compound & system & method & remark & O 1s initial-state shift vs. the substrate line [eV] \\
\hline
α-cristobalite SiO$_2$(101) with 4.9 Q³ silanols/nm² & O atom (in C4H12NO3Si; bonded to O and C) of the adsorbed product of the step O-SiMe2(NMe2)* + O3 → O-SiMe(NMe2)(OOOMe)* (earlier: SiMe2(NMe2)2 binds at O-H and loses NMe2 as HNMe2), coverage 0.61 per nm² & r2SCAN ΔSCF on r2SCAN+rVV10 geometries & its lab check passed, but had no case like this; the product may have lower forms & 1.70 \\
bare (001) surface of monoclinic HfO$_2$ & surface O atom (bonded to 2 Hf, and to C of the adsorbate; 0.1 Å above the adsorbate-free surface's top heavy atom; O-Hf 2.41 to 2.43 Å, O-adsorbate C 1.24 Å) beside reacted hexafluorobutadiene (split into C4F4 (on Hf and O) and 2 × F (on Hf)), coverage 0.95 per nm² & r2SCAN ΔSCF on r2SCAN+rVV10 geometries & its lab check passed, but had no case like this; the surface is metastable, as it has a lower form; other products may be lower & 2.51 \\